Simulation summary

amorphous phase of In-Ga-Zn-O with 1:2:1 cation stoichiometry, O atom (bonded to 2 Ga and 1 Zn; 3.01 Å from the defect) at interstitial H (charge -1; as a hydroxyl; nearest metals Zn at 2.2 Å, Ga at 2.2 Å, In at 2.7 Å, Zn at 2.8 Å and Ga at 3.1 Å)
functional: LAK on r2SCAN geometries
remark: such values missed their lab check; a learned potential made the glass; metals trap two of the electrons, and in HSE06 such forms are almost never as stable as charge +1
quadrupole coupling C_Q of ¹⁷O: 3.01 MHz